First-principles data

rhombohedral La2CaSnO6 in No. 148, lattice fixed to that of La2PbSnO6 by HSE06+BSE -> index of refraction at 589 nm (excitons included) 2.058
rhombohedral Mg2Ga3AlO8 in No. 160 by HSE06+BSE -> index of refraction at 589 nm (excitons included) 1.933
Li6Br2I3Cl in P1 by G0W0+BSE -> index of refraction at 589 nm (excitons included) 1.867
wurtzite MgSe in No. 186, (11-20)-plane biaxial strain: +1.5%, cell clamped out of plane by HSE06+BSE -> index of refraction at 589 nm (excitons included) 2.454 [observed: unstrained MgSe (rock salt, Fm-3m): refractive index = 2.44 (at 589 nm)]
tetragonal Mg2SnSiN4 in No. 121, P = 2 GPa by HSE06+BSE -> index of refraction at 589 nm (excitons included) 2.340
CaGeO3 perovskite in No. 62, (100) in-plane biaxial strain of -2.25% by G0W0+BSE -> index of refraction at 589 nm (excitons included) 1.933
rhombohedral MgLu2GeO6 in No. 146, (0001)-plane biaxial strain: +2.4%, cell clamped out of plane by HSE06+BSE -> index of refraction at 589 nm (excitons included) 2.063
trigonal BaSrAl2Ga2O8 in No. 147, (0001) in-plane biaxial strain of +1% by HSE06+BSE -> index of refraction at 589 nm (excitons included) 1.857
tetragonal Ca4ZnO5 in No. 79 by HSE06+BSE -> index of refraction at 589 nm (excitons included) 1.992
AgAlS2 in Pna21, at 6 GPa by HSE06+BSE -> index of refraction at 589 nm (excitons included) 2.567 [observed: AgAlS2 (chalcopyrite, I-42d) at ambient pressure: refractive index = 2.3]
tetragonal Mg2GeSiN4 in No. 82 by HSE06+BSE -> index of refraction at 589 nm (excitons included) 2.242
CsRbK2I4 in P2/m, at 4 GPa by HSE06+BSE -> index of refraction at 589 nm (excitons included) 2.017
GeSiO3 in R-3 by HSE06+BSE -> index of refraction at 589 nm (excitons included) 2.140
tetragonal NaLaGeO4 in No. 129 by HSE06+BSE -> index of refraction at 589 nm (excitons included) 1.999
trigonal Cs3FI2 in No. 164, lattice fixed to that of Cs3FBr2 by HSE06+BSE -> index of refraction at 589 nm (excitons included) 1.907
zinc blende AlN, uniaxial [110] strain of -2% by G0W0+BSE -> index of refraction at 589 nm (excitons included) 2.193 [observed: unstrained AlN (wurtzite, P63mc): refractive index = 2.15 (300 K, infrared)]
orthorhombic CaMgSn2O6 in No. 44 by HSE06+BSE -> index of refraction at 589 nm (excitons included) 2.024
AlInSi2O7 in C2 by HSE06+BSE -> index of refraction at 589 nm (excitons included) 1.846
tetragonal CsLiZnO2 in No. 119 by HSE06+BSE -> index of refraction at 589 nm (excitons included) 1.994
CsI in Fm-3m by G0W0+BSE -> index of refraction at 589 nm (excitons included) 1.735 [observed: CsI (Pm-3m): refractive index = 1.74 (mid-IR optics)]
cubic NaSrAlH6 in No. 216 by HSE06+BSE -> index of refraction at 589 nm (excitons included) 2.160
monoclinic SnHfSi2O7 in No. 5 by HSE06+BSE -> index of refraction at 589 nm (excitons included) 2.151
ZnSiN2 in I-42d, at 5 GPa by G0W0+BSE -> index of refraction at 589 nm (excitons included) 2.275 [observed: ZnSiN2 (Pna21): refractive index = 2.205 (film, at 676.4 nm, along c, TE max guided mode, assumed to be n_z)]
cubic Ba3RaF8 in No. 221 by HSE06+BSE -> index of refraction at 589 nm (excitons included) 1.603